Formula	Case	Theory	Remark	Result
amorphous phase of In-Ga-Zn-O with 1:1:4 cation stoichiometry	Zn atom (bonded to 4 O; to 5 O without the defect; 2.57 Å from the defect) at an O vacancy holding two H (charge 0; as two H on metals; the missing O was bonded to 1 In, 1 Ga and 2 Zn; nearest metals Ga at 1.8 Å, Zn at 2.1 Å, In at 2.4 Å, Zn at 2.6 Å and Ga at 3.3 Å)	HSE06 on r2SCAN geometries	such values missed their lab check; a learned potential made the glass	quadrupole coupling C_Q of ⁶⁷Zn 20.8 MHz
gallium zinc oxide (amorphous, 1 Ga per 2 Zn)	Zn atom (bonded to 3 O; to 4 O without the defect; 1.58 Å from the defect) at an O vacancy (charge 0; the missing O was bonded to 1 Ga and 2 Zn; nearest metals Zn at 1.6 Å, Zn at 1.6 Å, Ga at 1.6 Å, Zn at 3.3 Å and Zn at 3.4 Å)	DFT (r2SCAN)	such values missed their lab check; a learned potential made the glass	quadrupole coupling C_Q of ⁶⁷Zn -15.4 MHz; field-gradient asymmetry η 0.64